Simulation summary

CaZnSi [P63/mmc], r2SCAN structure by LAK -> G/A (ballistic) across (0001) 0.0468 ×10¹⁵ S/m², G/A (ballistic) across (10-10) 0.0525 ×10¹⁵ S/m², G/A (ballistic) across (11-20) 0.0526 ×10¹⁵ S/m², G/A (ballistic) across (10-11) 0.0521 ×10¹⁵ S/m²
orthorhombic Lu3Ru2Ge3 [Cmcm, no. 63], crystal structure from r²SCAN, cell edges a, b, c in order of increasing length by HSE06 -> G/A (ballistic) across (001) 0.142 ×10¹⁵ S/m², G/A (ballistic) across (100) 0.308 ×10¹⁵ S/m², G/A (ballistic) across (010) 0.194 ×10¹⁵ S/m², G/A (ballistic) across (110) 0.293 ×10¹⁵ S/m², G/A (ballistic) across (101) 0.298 ×10¹⁵ S/m², G/A (ballistic) across (011) 0.177 ×10¹⁵ S/m²
δ-Ni2Al3 by RPBE (remark: not checked against measurements) -> G/A (ballistic) across (0001) 0.439 ×10¹⁵ S/m², G/A (ballistic) across (10-10) 0.577 ×10¹⁵ S/m², G/A (ballistic) across (11-20) 0.569 ×10¹⁵ S/m², G/A (ballistic) across (10-11) 0.548 ×10¹⁵ S/m², mean ballistic G/A, averaged over all planes 0.537 ×10¹⁵ S/m²
orthorhombic Pd3Pb2Te2 [Pmmn, no. 59], relaxed using the r2SCAN functional, a the shortest axis and b the longest by r2SCAN+SOC -> G/A (ballistic) across (111) 0.214 ×10¹⁵ S/m²
epsilon-NiIn [P6/mmm], r2SCAN structure by HSE06 -> G/A (ballistic) across (0001) 0.913 ×10¹⁵ S/m², G/A (ballistic) across (10-10) 0.332 ×10¹⁵ S/m², G/A (ballistic) across (11-20) 0.330 ×10¹⁵ S/m², G/A (ballistic) across (10-11) 0.699 ×10¹⁵ S/m²
B1 LuTe, at the r2SCAN equilibrium geometry by r2SCAN+SOC (remark: without dispersion, so weakly bound layers or chains may lie too far apart; the lattice has imaginary phonons at 295 K in one or more functionals) -> G/A (ballistic) across (001) 0.571 ×10¹⁵ S/m², G/A (ballistic) across (110) 0.643 ×10¹⁵ S/m², G/A (ballistic) across (111) 0.679 ×10¹⁵ S/m²
cubic Ta3Al2C [P4132, no. 213], at the r2SCAN equilibrium geometry by PBEsol -> G/A (ballistic) across (001) 0.214 ×10¹⁵ S/m², G/A (ballistic) across (110) 0.205 ×10¹⁵ S/m², G/A (ballistic) across (111) 0.206 ×10¹⁵ S/m²
orthorhombic LiRh3 [Imm2, no. 44], relaxed using the r2SCAN functional, a the shortest axis and b the longest by HSE06 -> G/A (ballistic) across (111) 1.30 ×10¹⁵ S/m²
C54 TiGe2 [Fddd, no. 70], cell axes in order of increasing length a, b, c by PBEsol (remark: not checked against measurements) -> G/A (ballistic) across (111) 0.553 ×10¹⁵ S/m², mean ballistic G/A, averaged over all planes 0.540 ×10¹⁵ S/m²
C15 LaRh2 [Fd-3m, no. 227], at the r2SCAN equilibrium geometry by PBEsol -> G/A (ballistic) across (001) 0.431 ×10¹⁵ S/m², G/A (ballistic) across (110) 0.406 ×10¹⁵ S/m², G/A (ballistic) across (111) 0.401 ×10¹⁵ S/m²
orthorhombic K2Cu5Te5 [Cmcm, no. 63], crystal structure from r²SCAN, cell edges a, b, c in order of increasing length by r2SCAN+SOC (remark: without dispersion, so weakly bound layers or chains may lie too far apart) -> G/A (ballistic) across (111) 0.262 ×10¹⁵ S/m²
tetragonal ScCu2 [I4/mmm, no. 139] by RPBE (remark: not checked against measurements) -> G/A (ballistic) across (001) 0.480 ×10¹⁵ S/m², G/A (ballistic) across (100) 0.519 ×10¹⁵ S/m², G/A (ballistic) across (110) 0.557 ×10¹⁵ S/m², G/A (ballistic) across (101) 0.528 ×10¹⁵ S/m², G/A (ballistic) across (111) 0.551 ×10¹⁵ S/m², mean ballistic G/A, averaged over all planes 0.529 ×10¹⁵ S/m²
orthorhombic LaPdSn2 [Cmcm, no. 63], relaxed using the r2SCAN functional, a the shortest axis and b the longest by r2SCAN -> G/A (ballistic) across (001) 0.456 ×10¹⁵ S/m², G/A (ballistic) across (100) 0.422 ×10¹⁵ S/m², G/A (ballistic) across (010) 0.275 ×10¹⁵ S/m², G/A (ballistic) across (110) 0.418 ×10¹⁵ S/m², G/A (ballistic) across (101) 0.428 ×10¹⁵ S/m², G/A (ballistic) across (011) 0.449 ×10¹⁵ S/m²
polarite (PdBi), r²SCAN meta-GGA geometry, axes labelled c, a, b from longest to shortest by PBEsol -> G/A (ballistic) across (001) 0.483 ×10¹⁵ S/m², G/A (ballistic) across (100) 0.496 ×10¹⁵ S/m², G/A (ballistic) across (010) 0.493 ×10¹⁵ S/m², G/A (ballistic) across (110) 0.527 ×10¹⁵ S/m², G/A (ballistic) across (101) 0.493 ×10¹⁵ S/m², G/A (ballistic) across (011) 0.506 ×10¹⁵ S/m²
orthorhombic ScPdSi [Pnma, no. 62], r²SCAN meta-GGA geometry, axes labelled c, a, b from longest to shortest by HSE06 -> G/A (ballistic) across (111) 0.493 ×10¹⁵ S/m²
Ni3Sb [Pmmn], with the a axis shorter than b by r2SCAN+SOC (remark: not checked against measurements) -> G/A (ballistic) across (111) 0.884 ×10¹⁵ S/m², mean ballistic G/A, averaged over all planes 0.859 ×10¹⁵ S/m²